When the gas-phase abstraction W((CH3)3CN)2(N(CH3)2)2 + CH3 → W((CH3)3CN)2(CH3NCH2)(N(CH3)2) + CH4 is calculated with r2SCAN-D4//ωB97X-D3(BJ) (remark: the same calculation in ωB97M-V missed its lab check on activation energies), the activation enthalpy at 298 K relative to the separated reactants on the doublet surface is 15.2 kJ/mol.